With PET-MAD-S 1.6 (machine-learned potential), we obtain for cesium hexabromoselenate(IV) (space group Fm-3m) a volume of 35.8 Å³ per atom. Calculations on ZrTiVN (space group P-6m2) (under biaxial strain of -3% in the (0001) plane) with GGA-PBEsol yield a volume of 13.4 Å³ per atom. With PBE+D3(BJ), we obtain for HfZrSSe3 (space group P3m1) (under biaxial strain of +0.75% in the (0001) plane) a volume of 23.9 Å³ per atom. Calculations on In2Ga2N3Sb (space group P1) with SevenNet-l3i5 (machine-learned potential) yield a volume of 18.7 Å³ per atom.